Simulation summary

Formula, Symmetry, Case, Theory, Result
WSi₂ (tungsten silicide), No. 139, "C11b structure, in tension along [111], other stresses relaxed", r2SCAN meta-GGA, volume strain εV in tension at ε = 1% 0.7 %; volume strain εV in tension at ε = 2.5% 1.8 %; volume strain εV in tension at ε = 5% 3.6 %; volume strain εV in tension at ε = 7.5% 5.4 %; volume strain εV in tension at ε = 10% 7.0 %
Co (cobalt metal), No. 225, "in tension along [110], other stresses relaxed", GGA-PBEsol, volume strain εV in tension at ε = 1% 0.4 %; volume strain εV in tension at ε = 2.5% 1.1 %; volume strain εV in tension at ε = 5% 1.9 %
TiN (titanium(III) nitride), No. 225, "ordered alloy with manganese at a site fraction x = 1/8 on the titanium sublattice, neutral Ti7MnN8 cell of symmetry Fm-3m, in tension along [100], other stresses relaxed", r2SCAN meta-GGA, volume strain εV in tension at ε = 1% 0.6 %; volume strain εV in tension at ε = 2.5% 1.5 %; volume strain εV in tension at ε = 5% 3.1 %; volume strain εV in tension at ε = 7.5% 4.6 %; volume strain εV in tension at ε = 10% 6.3 %; volume strain εV in tension at ε = 12.5% 7.9 %
Ge (germanium), No. 227, "ordered alloy with arsenic at a site fraction x = 1/16 on the germanium sublattice, neutral Ge15As cell of symmetry F-43m, in shear on (111) along [11-2], other stresses relaxed", r2SCAN meta-GGA, change in volume when sheared to 38.5% strain -4.9 %; change in volume when sheared to 42% strain -5.8 %